Simulation summary

tetragonal In15GaSn4 [No. 123] by r2SCAN -> closest In–Ga contact distance 3.20 Å, In–In nearest-neighbor distance 3.20 Å, closest In–Sn contact distance 3.28 Å
Cs2TlNi2F7 [I4/mmm] by r²SCAN+U -> E_form -2.5 eV atom⁻¹
monoclinic C4H8Cl3GaO [No. 11] by r²SCAN+rVV10 -> band gap pressure coefficient 38.8 meV/GPa, calculated band gap volume deformation potential -0.42 eV, calculated dE_g^dir/d ln V 0.64 eV, incompressibility K 10.9 GPa
tetragonal CaCu2F11 [No. 140] by r2SCAN -> avg. Bader vol. (Ca) 11.5 Å^3, avg. Bader vol. (Cu) 7.0 Å^3, avg. Bader vol. (F) 13.8 Å^3